DFT results

When the (100) surface of LaRhGe3 (space group I4mm) (8.9 Å film) is calculated with LDA (remark: doubtful), the average DOS within approximately ±0.2 eV of the Fermi level is 0.480 states/eV per atom.

We ran PW91 on O substituting for N (next to 3 Hf and 3 Zr) in HfZrTiN3 (space group P3m1) (1 in 12) and found that its average DOS within approximately ±0.4 eV of the Fermi level is 0.361 states/eV per atom.